[LAK] monazite-type strontium selenate, single point on the r2SCAN geometry: calculated smallest valence-to-conduction band separation at the same k-point = 4.81 eV
[HISS] cesium silver telluride (CsAg5Te3) (space group P42/mnm), using the r2SCAN-rVV10 relaxed structure: calculated smallest valence-to-conduction band separation at the same k-point = 0.70 eV